## A-type Y2O3 [P-3m1], +1.6% biaxial strain in the (0001) plane
DFT-r2SCAN results
lowest ω_opt(Γ) (< 0 if imaginary): 140.6 cm-1
average electronic part of the relative permittivity: 4.125
directionally averaged long-wavelength refractive index: 2.031
double refraction (ne − no): -0.035
experimental value: unstrained Y2O3 (Ia-3): electronic permittivity 3.64, refractive index 1.9 (infrared)

## NaGeCl₃ [R3c, rhombohedral]
DFT-HSE06 results
calculated band gap Eg: 4.75 eV

## SnNi₃N [Pm3̄m, cubic], +3% biaxial (111) strain at constant perpendicular cell length
DFT-HSE06 results
remark: without LO-TO splitting
highest-frequency Γ mode without LO–TO splitting: 476 cm-1

## Mg₂CaNAs [P4/mmm, tetragonal], cell parameters taken from CaMg₂NSb
DFT-HSE06 results
calculated band gap Eg: 0.49 eV

## Al₂AuAgS₄ [I4̄, tetragonal]
PBEsol+D3(BJ)+SOC results
calculated band gap Eg: 1.15 eV

## SrCd₂Br₆ [P6̄2m, hexagonal]
PET-MAD-S 1.6 (machine-learned potential) results
formation enthalpy: -1.44 eV/atom

## Al₂Ag₂Sr [I4/mmm, tetragonal]
WC results
lowest ω_opt(Γ) (< 0 if imaginary): 37.39 cm-1

## NbPd6Ga [P4/mmm]
BEEF-vdW results
average DOS within approximately ±0.2 eV of the Fermi level: 0.311 states/eV per atom

## ordered Sn₀.₅Si₀.₅O₂ [I4̄, tetragonal]
N12 results
calculated band gap Eg: 3.65 eV

## Al₂Te₃ [Imm2, orthorhombic]
PET-OMAD-S (machine-learned potential) results
shear modulus (VRH average): 20.47 GPa
VRH-averaged elastic modulus E: 48.71 GPa
Hill-averaged Poisson ratio: 0.190
longitudinal wave speed cL in a polycrystal: 3.379 km s⁻¹
polycrystalline transverse sound velocity: 2.090 km s⁻¹
ΘD (elastic): 218.6 K

## ZnMg₂Se₂Te [I4̄m2, tetragonal], cell parameters taken from Cd₂ZnSe₂Te
DFT-HSE06 results
calculated band gap Eg: 2.30 eV

## ordered Mg₀.₂Zn₀.₈S₀.₂Se₀.₈ [I4̄m2, tetragonal], ε_[001] = -1%, uniaxial
DFT-r2SCAN results
remark: without LO-TO splitting
highest-frequency Γ mode without LO–TO splitting: 347 cm-1